First-principles data

Compound; Symmetry; System; Method; Result
LiGe2N3; Cmc21; (110) surface; the study of adsorption in HSE06+D4 (starting from r²SCAN's structures); NH3 adsorption energy (HSE06+D4) -1.66 eV
calcite-type gallium borate(10-14) surface; R-3c; slab: large; the study of adsorption in HSE06+D4 (starting from r²SCAN's structures); "NH3 adsorption energy (HSE06+D4) -1.59 eV; HSE06-D4 relative adsorption energy ΔΔE_ads(H2O − NH3) 0.35 eV"
GaInTe3(010) surface; Cc; -; the study of adsorption in HSE06+D4 (starting from r²SCAN+rVV10's structures); NH3 adsorption energy (HSE06+D4) -1.28 eV